We ran r²SCAN on HSE06 geometries on the Va_O–Sc_Hf complex in HfZrO4 in Pc, No. 7 (polar orthorhombic phase, Hf and Zr in alternate (001) planes, charge +2, spin 1/2, on the O site with 2 Hf and 1 Zr at a mean 2.11 Å, about C1 symmetry, nucleus: Sc with 6 O at 2.05 to 2.24 Å, part of the defect, 2.24 Å from the atom with the most spin) and found that its integrated spin magnetization in the atom's Voronoi volume is -0.009 electrons.
We ran r²SCAN on HSE06 geometries on the Hg_Si defect in 4H-SiC (4H polytype, charge +1, spin 3/2, on the hexagonal site of Si, about C3v symmetry, nucleus: Si with 4 C at 1.86 to 1.88 Å, 1.86 Å from the atom with the most spin, mean of 3 alike, the lower in isotropic coupling's size of 2 such) and found that its integrated spin magnetization in the atom's Voronoi volume is 0.007 electrons.
When C on As's site next to a vacancy of As in zinc-blende GaAs in F-43m (charge +1, spin 1/2, about Cs symmetry, nucleus: Ga with 3 As at 2.44 to 2.45 Å, with the most spin) is calculated with r²SCAN on HSE06 geometries (remark: this charge is never the stable one), the integrated spin magnetization in the atom's Voronoi volume is 0.363 electrons.
We ran PBEsol on HSE06 geometries on the Ta_Hf–C_O complex in monoclinic HfO2 (charge -2, spin 1/2, on the O site with 4 Hf at a mean 2.20 Å, about C1 symmetry, nucleus: Hf with 7 O at 2.05 to 2.27 Å, 3.4 Å from the atom with the most spin) and found that its integrated spin magnetization in the atom's Voronoi volume is 0.015 electrons.